First-principles data

PBE predicts that monoclinic TlBiSSe(100) surface (space group C2/m) (t$_{film}$ = 7.5 Å) has an electron affinity χ of 3.48 eV.
PBEsol gives TaNb3 (space group Fm-3m) a density of 10.89 g/cm³, a mean distance to the closest neighbouring atom of 2.834 angstrom, a unit-cell parameter a of 6.546 angstrom, an average bond length from Ta to its 8 closest atoms of 2.834 angstrom and an average bond length from Nb to its 8 closest atoms of 2.834 angstrom.
PBEsol predicts that a neutral Si vacancy in Si2N2O (space group Cmc21) (30-atom cell) has a total spin magnetic moment of the cell of 4 Bohr magnetons and a maximum local spin moment of 0.603 Bohr magnetons.
LDA predicts that the (11-20) surface of InAlP2 (space group P3m1) (18.0 Å film) (remark: doubtful: it includes the strain energy of another functional's geometry) has an E$_{surf}$ of 0.79 J/m2.
PBEsol gives a free-standing 2D crystal of TaHfS₂Te₂ an E$_{vac}$ − E$_{F}$ of 4.67 eV.
PBEsol predicts that a neutral Te vacancy (site 3 of 6) in a sheet of ScInSb2Te6 (20-atom cell) (remark: doubtful) has an E$_{vac}$ − E$_{F}$ of 4.30 eV.
SevenNet-l3i5+D3(BJ) (machine-learned potential) gives rhombohedral MgCdSn$_{2}$O$_{6}$ (space group R3) a bulk modulus B$_{0}$ of 139 GPa.
r2SCAN gives LiMgH3 (space group R3c) a computed direct band gap of 4.943 eV.
MACE-MPA-0 (machine-learned potential) gives monoclinic In$_{2}$GaAlO$_{6}$ (space group Cm) a Hill-averaged shear modulus G$_{H}$ of 58.90 GPa, a Hill-averaged Young's modulus of 153.8 GPa, a Γ-point frequency of the computational cell's topmost phonon branch of 722.9 cm^-1, an alloy formation enthalpy from the Cm parent compounds Ga$_{3}$AlO$_{6}$ and In$_{3}$AlO$_{6}$ of -60.37 meV per atom, a VRH Poisson's ratio of 0.305 and an isotropic aggregate V$_{P}$ of 6.127 km/s.
PBE+D3(BJ) gives Hf3SeS5 (space group P31m) a ΔE$_{f}$ of -1.63 eV per atom.
r²SCAN+rVV10 gives orthorhombic SrNiO$_{2}$(001) surface (space group Cmcm) (t$_{film}$ = 3.7 Å) a magnetic moment of 0.50 μ_B/atom.
PET-MAD-S 1.6 (machine-learned potential) gives trigonal Pb$_{3}$CSe (space group P3m1) (remark: doubtful: it includes the strain energy of another functional's geometry) a ΔE$_{f}$ of 0.43 eV per atom.
PBE0@PBE gives monoclinic SnGe$_{2}$N$_{4}$(010) surface (space group P2$_{1}$/m) (t$_{film}$ = 8.1 Å) an electron affinity χ of 5.15 eV.
PBE+D3 gives tetragonal LiAgGa$_{2}$Te$_{4}$ (space group I$\bar{4}$) a volume per atom of 30.1 Å^3/atom.
PBE gives rhombohedral InAlO$_{3}$ (space group R32) a computed band gap E$_{g}$ of 2.17 eV.
SCAN predicts that rock-salt titanium nitride(001) surface (t$_{film}$ = 12.7 Å) has a density of states within about 0.2 eV of the Fermi energy of 0.358 states/eV per atom.
PBEsol predicts that thortveitite-type indium germanate(110) surface (space group C2/m) (t$_{film}$ = 5.2 Å) has an electron affinity χ of 5.78 eV.
PW91 gives a (101) slab of LaFe$_{2}$P$_{2}$ (~7 Å thick, indexed on the ordered crystal's axes) (remark: doubtful) a density of states within about 0.2 eV of the Fermi energy of 1.070 states/eV per atom.
r2SCAN predicts that a neutral N vacancy in HfNbCN (space group R3m) (28-atom cell) has a mean radial shift ⟨Δr⟩ of the defect's first neighbours (negative if inward) of 0.057 angstrom and a largest atomic shift in the host crystal of 0.078 angstrom.
LDA predicts that the (001) surface of BiSeCl (space group Pnma) (7.8 Å film) (remark: doubtful: it includes the strain energy of another functional's geometry) has an E$_{surf}$ of 0.13 J/m2.
r2SCAN predicts that a neutral Th-on-Rh antisite (Th$_{\mathrm{Rh}}$) in L12 ThRh$_{3}$ (in the thorium-rich limit, using a cell of 32 atoms) (remark: doubtful) has a formation energy of -0.15 eV.
LAK predicts that a neutral Ge-on-Pt antisite in half-Heusler TiPtGe (space group F-43m) (24-atom cell) has a total spin magnetic moment of the cell of 4 Bohr magnetons and a maximum local spin moment of 0.730 Bohr magnetons.
PBE0@PBE predicts that monoclinic Mg$_{5}$ZnO$_{6}$(100) surface (space group C2/m) (t$_{film}$ = 19.0 Å) has a computed band gap E$_{g}$ of 5.63 eV.
PBEsol gives Li substituting for Zn (Li$_{\mathrm{Zn}}$) in monoclinic Mg$_{5}$Zn (space group P2/m) (1 out of 4) a density of states within about 0.4 eV of the Fermi energy of 0.369 states/eV per atom.
PET-OMAD-S (machine-learned potential) predicts that a neutral Ge vacancy (site 2 of 5) in SnGe5Si2 (space group P3m1) (32-atom cell, from the pure elements) has a formation energy of 2.70 eV.
PET-MAD-S 1.6 (machine-learned potential) predicts that a neutral vacancy on the Mo sublattice (V$_{\mathrm{Mo}}$) (next to 4 Mo, 2 Ta and 2 Ti) in orthorhombic TiTaMo$_{4}$ (space group Amm2) (36-atom host supercell, chemical potentials taken from the elemental phases) has a formation energy of 3.01 eV.
PBE predicts that tetragonal Hf$_{2}$TiNbO$_{8}$ (space group I$\bar{4}$m2) has a maximum local spin moment of 0.432 Bohr magnetons.
PET-MAD-S 1.6+D3(BJ) (machine-learned potential) gives a neutral interstitial Li atom (Li$_{\mathrm{i}}$) in trigonal WSTe (space group P$\bar{3}$m1) (-2.25% biaxial strain in the (0001) plane of the ordered structure, 24-atom supercell, referenced to the pure elements) a formation energy of -1.48 eV.
LAK predicts that a neutral vacancy on the C sublattice (V$_{\mathrm{C}}$) (site 3 of 4) in monoclinic HfTa$_{2}$C$_{3}$ (space group P2/m) (periodic cell with 24 atoms) has a density of states within about 0.4 eV of the Fermi energy of 0.280 states/eV per atom.
PET-OMAD-S (machine-learned potential) gives Ta5SbAs3 (space group Cm) a volume per atom of 18.7 Å^3/atom.
HSE06@PBE predicts that rhombohedral ordered Mg$_{0.5}$Hg$_{0.5}$S(11$\bar{2}$0) surface (space group R3m) (t$_{film}$ = 6.2 Å) has an IP of 6.55 eV.
PBE+D3(BJ) predicts that a 2D slab of 3R-MoSSe (space group R3m) (2-layer slab) has an energy of cleavage of 0.61 J/m2.